At the r2SCAN level, a $\mathrm{Vac_{N}}^{0}$ center in monoclinic Y$_3$GeN$_2$ (C2/m) (under nitrogen-rich conditions) shows a defect formation enthalpy ΔH$_f$ of 4.37 eV. At the r2SCAN+rVV10 level, tetragonal Nb$_3$Ge (triniobium germanide) (P4$_2$/n) shows a density of 8.40 g cm⁻³, an energy relative to competing phases of 8 meV atom⁻¹, an atomization energy per atom of 6.48 eV/atom and a density of states at the Fermi energy of 0.60 per eV per atom. As measured, Nb3Ge (β-W type, Pm-3n) has a density of 8.47 g/cm³ (X-ray density). At the r2SCAN+rVV10 level, rhombohedral Sr$_2$CuO$_2$Cl (R$\bar{3}$m) shows a net spin moment of 0.00 μB/atom. According to r2SCAN, the (010) face of monoclinic TiO(SO$_4$) (titanium oxide sulfate) (C2/c) has a surface formation energy of 0.57 J m⁻². At the r2SCAN+rVV10 level, the (10$\bar{1}$2) face of hexagonal EuZnGe (P6$_3$/mmc) shows a work function Φ of 3.60 eV. According to r2SCAN+rVV10, the (001) face of tetragonal In$_3$SbSe$_2$ (I4/mmm) has a surface formation energy of 0.48 J m⁻². According to r2SCAN, the (0001) face of corundum-type gallium sesquioxide has a surface formation energy of 1.23 J m⁻². At the r2SCAN+rVV10 level, cubic Rb$_2$LiScCl$_6$ (Fm$\bar{3}$m) shows a mean atomic volume of 25.0 Å³/atom.